With DFT-LDA, we obtain for trigonal Al2 Cu1 (P-3m1) a DOS near E_F (about ±0.2 eV) of 0.244 states/eV per atom and an average electron speed at the Fermi level of 10.18 10⁵ m/s.
With r²SCAN+rVV10, we obtain for tetragonal Pb1 Se4 W1 (I41/a) a V/N of 28.6 Å3/atom.
With SevenNet-0 (machine-learned potential), we obtain for tetragonal Ba2 O6 Sn1 Zr1 (P4/mmm) an elastic stiffness coefficient c44 of 81.70 GPa, a Poisson's ratio (Hill) of 0.257, a longitudinal wave velocity of the polycrystalline aggregate of 6.361 km s⁻¹, a transverse sound velocity v_t of the polycrystalline aggregate of 3.640 km s⁻¹ and a θ_D from elastic constants of 487.8 K.
Calculations on orthorhombic Au1 I1 Te2 (Pmma) (-1.2% equibiaxial strain in (001)) with DFT (PBEsol) yield an E_strained − E_unstrained of 1.693 meV per atom and a mean biaxial stress (tension positive) of -0.756 GPa.